DFT results

| compound | symmetry | system | theory | remark | result |
|---|---|---|---|---|---|
| SrPb2O2I2 | C2/m | +3% biaxial strain in the (001) plane, other dimensions held | r2SCAN+rVV10 | - | frequency of the lowest Γ-point optical mode (negative values denote imaginary frequencies) 30.03 cm^-1 |
| SrScGa | P4/nmm | - | DFT (PBEsol) | - | bulk modulus K 40 GPa |
| HgCd₂SSe₂ | P3m1 | - | r2SCAN meta-GGA | - | density ρ 6.109 g cm⁻³; nearest-neighbor distance averaged over all atoms 2.607 angstrom; length of lattice vector a 4.289 angstrom; lattice parameter c 10.50 angstrom; average nearest-neighbor distance at the 4-coordinate Cd site 2.611 angstrom |
| Zr2VAl3 | R-3m | +1.2% uniaxial strain along [0001] | DFT (PBEsol) | - | V/N 17 Å³/atom |
| Bi₄Sb₂S₃ | P3̄m1 | (0001) plane strained biaxially by +0.75% | HSE06+D3 | without LO-TO splitting | ω_max(Γ) 227 cm^-1 |
| CsK₂Au₃Bi₂ | R3̄m | - | DFT (PBEsol) | doubtful | mean electronic dielectric constant ε∞ 12.86; mean long-wavelength refractive index 3.586 |
| Pb₃Ta₂O₈ | R3̄m | cell parameters taken from Ba₃Ta₂O₈ | DFT-LDA | - | calculated minimum direct band gap 3.113 eV |
| Ir₂SnPb₃ | Pn3̄m | shear strain of +3% between the [001] and [110] directions | r2SCAN meta-GGA | - | nearest-neighbor distance averaged over all atoms 2.830 angstrom; d_min(Ir–first shell) 2.827 angstrom; longest Ir bond length in the first coordination shell 2.870 angstrom |
| Cd2Zn3S3Se2 | Imm2 | - | MACE-MPA-0+D3(BJ) (machine-learned potential) | - | frequency of the lowest Γ-point optical mode (negative values denote imaginary frequencies) 36.39 cm^-1 |
| HfTa | Fd3̄m | cell parameters taken from HfW | r2SCAN meta-GGA | - | frequency of the lowest Γ-point optical mode (negative values denote imaginary frequencies) 43.18 cm^-1 |
| Rb4SSe | P4/mmm | -1% biaxial strain in the (001) plane | DFT (PBEsol) | - | static k value 6 |
| ZrSe | P4/nmm | - | r2SCAN meta-GGA | - | length of lattice vector a 3.653 angstrom; lattice parameter c 6.260 angstrom; density ρ 6.768 g cm⁻³; nearest-neighbor distance averaged over all atoms 2.743 angstrom; mean bond length at the Se site for 6-fold coordination 2.872 angstrom |
| BeHgS₂ | P4̄m2 | - | PET-MAD-S 1.6+D3(BJ) (machine-learned potential) | - | bulk modulus K 78 GPa |
| RbK2ScCl6 | R-3 | - | r2SCAN+D3(BJ) | without LO-TO splitting | ω_max(Γ) 289 cm^-1 |
| SrGa₂Bi | P4/mmm | cell parameters taken from SrSn₂Bi | LAK | - | calculated VBM–CBM gap 0.0 eV |
| Ga2AlP2As | I-4m2 | -0.75% biaxial strain in the (001) plane | HSE06 hybrid DFT | - | calculated VBM–CBM gap 2.1 eV |
| Cs₂Pt₃Se₄ | Fmmm | - | DFT (PBEsol) | - | formation energy from the elements -0.7 eV atom⁻¹ |
| Na₂SnZrSe₄ | P2/m | - | PET-OMAD-S (machine-learned potential) | without LO-TO splitting | ω_max(Γ) 219 cm^-1 |
| GdSiO | C2/m | [112̄0] axis strained uniaxially by -1% | r2SCANh | - | largest single-site spin moment (m_max) 6.935 Bohr magnetons; E_strain 0.973 meV atom⁻¹; axial stress under uniaxial loading (tensile positive) -1.752 GPa |
| YInSTe | R3m | - | HSE06 hybrid DFT | doubtful | effective mass of electrons 0.99 m_0 |
| HfNbFe | Imma | cell parameters taken from TaNbFe | r2SCAN meta-GGA | - | frequency of the lowest Γ-point optical mode (negative values denote imaginary frequencies) 61.85 cm^-1 |
| MgBi₂Te₄ | R3̄m | shear strain of +2.4% between the [0001] and [11̄00] directions | r2SCAN+D3(BJ) | - | E_strain 1.216 meV atom⁻¹; τ 0.514 GPa |
| CdZn₃S₂Te₂ | R3m | - | PET-OMAD-S+D3(BJ) (machine-learned potential) | - | V/N 24 Å³/atom |
| SrCdF4 | Cmc21 | - | DFT (PBEsol) | - | V/N 16 Å³/atom |